Computed values

We ran LAK on monoclinic Ge2 Hf3 N8 Si1 (space group Pm, monoclinic) (remark: doubtful: it includes the strain energy of another functional's geometry) and found that its ΔE_mix vs. P21/m GeSi2N4 and P21/m GeHf2N4 is 75.6 meV/atom. We ran DFT-PBEsol on monoclinic Ge2 Hf1 N8 Si3 (space group Pm, monoclinic) (remark: doubtful: the cell and its end members may not have kept one structure) and found that its ΔE_mix vs. P21/m GeSi2N4 and P21/m GeHf2N4 is 89.07 meV/atom.